{"compound": "KMnCu2F7", "space_group": "C2/m, monoclinic", "method": "PBE+U", "unit-cell parameter a [angstrom]": 11.28, "lattice parameter b [angstrom]": 7.422, "c [angstrom]": 3.943, "β angle of the conventional unit cell [deg]": 100.1}
{"compound": "Cd3MnAs2I2", "space_group": "P3m1", "system": "no spin", "method": "LDA", "atomic volume [Å³ per atom]": 28.3}